First-principles data

formula, space group, method, remark, enthalpy of mixing ΔH_mix from the Pm-3m end members NaTaO3 and NaNbO3 [meV/atom]
Na3Ta2NbO9, P-3m1, LDA, doubtful: it includes the strain energy of another functional's geometry, 0.257
Na2TaNbO6, P4/mmm, LDA, -, 0.247